Computed values

| formula | symmetry | case | functional | remark | highest-frequency Γ mode without LO–TO splitting [cm^-1] |
|---|---|---|---|---|---|
| orthorhombic RuZrSi | Pnma | - | r2SCAN | without LO-TO splitting | 400 |
| CaPtSn2Si | I4mm | - | HSE06 | without LO-TO splitting | 389 |
| Pt2SSe | P-4m2 | -3% uniaxial strain along [110] | r2SCAN | without LO-TO splitting | 427 |
| cubic AuCaSrSb | F-43m | - | LDA | without LO-TO splitting | 158 |